Computed values

crystal  symmetry  case  functional  remark  result  observed
SrWO<sub>4</sub>  #230  temperature: 300  Boltzmann equation in r²SCAN+U  -  average lattice thermal conductivity at 300 K from the Boltzmann transport equation with r2SCAN+U 0.91 W/mK; lattice thermal conductivity along the least conductive direction at 300 K (BTE, r2SCAN+U) 0.91 W/mK; lattice thermal conductivity anisotropy κ<sub>max</sub>/κ<sub>min</sub> at 300 K (r2SCAN+U, BTE) 1.00; mean fractional phonon linewidth ⟨Γ/ω⟩ at T = 300 K from r²SCAN+U 5.7 %; off-diagonal share of the phonon thermal conductivity at 300 K (Hubbard-corrected r2SCAN) 58 %  SrWO4 (I41/a): thermal conductivity = 3 W/(m K) (single crystal, 298 K)
Ni<sub>5</sub>O<sub>8</sub>  #166  temperature: 300  Boltzmann equation in r²SCAN+U  without scattering by spins  average lattice thermal conductivity at 300 K from the Boltzmann transport equation with r2SCAN+U 29.96 W/mK; smallest eigenvalue of the κ<sub>lat</sub> tensor (r2SCAN+U, T = 300 K) 12.68 W/mK; maximum-to-minimum directional phonon thermal conductivity ratio at 300 K from r²SCAN+U 3  -
FeAl(BO<sub>3</sub>)<sub>2</sub>  #148  temperature: 300, grain: 20  Boltzmann equation in r²SCAN+U  without scattering by spins  average lattice thermal conductivity at 300 K from the Boltzmann transport equation with r2SCAN+U 21.06 W/mK; lattice thermal conductivity along the least conductive direction at 300 K (BTE, r2SCAN+U) 18.98 W/mK; lattice thermal conductivity anisotropy κ<sub>max</sub>/κ<sub>min</sub> at 300 K (r2SCAN+U, BTE) 1.16; r2SCAN+U direction-averaged lattice thermal conductivity κ<sub>L</sub> for 20 nm grains at 300 K 7.8 W/mK  -
FeSbO<sub>4</sub>  #65  temperature: 300, grain: 20  Boltzmann equation in r²SCAN+U  without scattering by spins  average lattice thermal conductivity at 300 K from the Boltzmann transport equation with r2SCAN+U 29.80 W/mK; lattice thermal conductivity along the least conductive direction at 300 K (BTE, r2SCAN+U) 18.93 W/mK; lattice thermal conductivity anisotropy κ<sub>max</sub>/κ<sub>min</sub> at 300 K (r2SCAN+U, BTE) 2.23; r2SCAN+U direction-averaged lattice thermal conductivity κ<sub>L</sub> for 20 nm grains at 300 K 9.6 W/mK  -
Ba2MoO5  P212121  temperature: 300  Boltzmann equation in r²SCAN+U  -  average lattice thermal conductivity at 300 K from the Boltzmann transport equation with r2SCAN+U 1.34 W/mK; lattice thermal conductivity along the least conductive direction at 300 K (BTE, r2SCAN+U) 1.13 W/mK; lattice thermal conductivity anisotropy κ<sub>max</sub>/κ<sub>min</sub> at 300 K (r2SCAN+U, BTE) 1.54; mean fractional phonon linewidth ⟨Γ/ω⟩ at T = 300 K from r²SCAN+U 3.7 %; off-diagonal share of the phonon thermal conductivity at 300 K (Hubbard-corrected r2SCAN) 30 %  -
infinite-layer SrFeO<sub>2</sub>  #123  temperature: 300  Boltzmann equation in r²SCAN+U  without scattering by spins  average lattice thermal conductivity at 300 K from the Boltzmann transport equation with r2SCAN+U 7.48 W/mK; smallest eigenvalue of the κ<sub>lat</sub> tensor (r2SCAN+U, T = 300 K) 4.87 W/mK; maximum-to-minimum directional phonon thermal conductivity ratio at 300 K from r²SCAN+U 1.8  -
MgMoO<sub>4</sub>  #2  temperature: 300  Boltzmann equation in r²SCAN+U  -  average lattice thermal conductivity at 300 K from the Boltzmann transport equation with r2SCAN+U 2.35 W/mK; lattice thermal conductivity along the least conductive direction at 300 K (BTE, r2SCAN+U) 2.14 W/mK; lattice thermal conductivity anisotropy κ<sub>max</sub>/κ<sub>min</sub> at 300 K (r2SCAN+U, BTE) 1.19; mean fractional phonon linewidth ⟨Γ/ω⟩ at T = 300 K from r²SCAN+U 2.9 %; off-diagonal share of the phonon thermal conductivity at 300 K (Hubbard-corrected r2SCAN) 22 %  -
AgCu<sub>3</sub>O<sub>2</sub>  #64  temperature: 300  Boltzmann equation in r²SCAN+U  -  average lattice thermal conductivity at 300 K from the Boltzmann transport equation with r2SCAN+U 1.45 W/mK; lattice thermal conductivity along the least conductive direction at 300 K (BTE, r2SCAN+U) 1.28 W/mK; lattice thermal conductivity anisotropy κ<sub>max</sub>/κ<sub>min</sub> at 300 K (r2SCAN+U, BTE) 1.40; average frequency-normalised phonon broadening at 300 K from r2SCAN+U Boltzmann transport calculations 5.46 %; relative contribution of phonon coherences to the lattice thermal conductivity at 300 K (BTE, r2SCAN+U) 16.70 %  -
Na<sub>2</sub>Ni<sub>5</sub>O<sub>10</sub>  #12  temperature: 300  Boltzmann equation in r²SCAN+U  without scattering by spins  average lattice thermal conductivity at 300 K from the Boltzmann transport equation with r2SCAN+U 9.64 W/mK; smallest eigenvalue of the κ<sub>lat</sub> tensor (r2SCAN+U, T = 300 K) 1.61 W/mK; maximum-to-minimum directional phonon thermal conductivity ratio at 300 K from r²SCAN+U 9  -
Mg<sub>3</sub>NiO<sub>4</sub>  #221  temperature: 300, grain: 20  Boltzmann equation in r²SCAN+U  without scattering by spins  average lattice thermal conductivity at 300 K from the Boltzmann transport equation with r2SCAN+U 38.87 W/mK; lattice thermal conductivity along the least conductive direction at 300 K (BTE, r2SCAN+U) 38.87 W/mK; lattice thermal conductivity anisotropy κ<sub>max</sub>/κ<sub>min</sub> at 300 K (r2SCAN+U, BTE) 1.00; r2SCAN+U direction-averaged lattice thermal conductivity κ<sub>L</sub> for 20 nm grains at 300 K 10.0 W/mK  -
3R-AgFeO<sub>2</sub>  -  temperature: 300  Boltzmann equation in r²SCAN+U  without scattering by spins  average lattice thermal conductivity at 300 K from the Boltzmann transport equation with r2SCAN+U 20.59 W/mK; smallest eigenvalue of the κ<sub>lat</sub> tensor (r2SCAN+U, T = 300 K) 17.34 W/mK; maximum-to-minimum directional phonon thermal conductivity ratio at 300 K from r²SCAN+U 1.6  -
RbTlCu<sub>2</sub>O<sub>2</sub>  #115  temperature: 300  Boltzmann equation in r²SCAN+U  -  average lattice thermal conductivity at 300 K from the Boltzmann transport equation with r2SCAN+U 0.83 W/mK; lattice thermal conductivity along the least conductive direction at 300 K (BTE, r2SCAN+U) 0.77 W/mK; lattice thermal conductivity anisotropy κ<sub>max</sub>/κ<sub>min</sub> at 300 K (r2SCAN+U, BTE) 1.12; average frequency-normalised phonon broadening at 300 K from r2SCAN+U Boltzmann transport calculations 5.26 %; relative contribution of phonon coherences to the lattice thermal conductivity at 300 K (BTE, r2SCAN+U) 29.62 %  -